Computed values

Q: What does transition-state theory on ωB97M-V//r²SCAN+rVV10 give for the reaction O-H* + SiMe2(nOct)(NMe2) → O-SiMe2(nOct)* + HNMe2 (SiMe2(nOct)(NMe2) = (dimethylamino)dimethyl(octyl)silane) on methylated amorphous SiO2 (a model of SiOCH), with 2.8 Si-CH3 and 1.4 OH per nm² (2.90 nm² cell, gas at 10 Pa) (remark: r2SCAN+rVV10 missed its lab check on sticking probabilities; one patch of a glass that a learned potential made; the slab may have a lower form)?
A: The log10 of net reaction events per site per second at 150 °C, disregarding competing reactions is 0.0, the log10 of net reaction events per site per second at 250 °C, disregarding competing reactions is -1.0, the log10 of net reaction events per site per second at 350 °C, disregarding competing reactions is -1.7 and the log10 of net reaction events per site per second at 450 °C, disregarding competing reactions is -2.2.